Computed values

compound, system, theory, remark, (0/2-) CTL below the CBM [eV], (0/-) CTL below the CBM [eV], (-/2-) CTL below the CBM [eV]
(O2)_i in a-InGaZnO4 (270 K/ps quench), "site bordering a void, molecular O2 with S = 1 for q = 0, O–In bond length 2.57 Å, other O without metal bonds", HSE06 (relaxed in HSE06), "a learned potential made the glass; not checked against measurements, and a related check on crystals missed; one site in one model", 0.56, 0.80, 0.31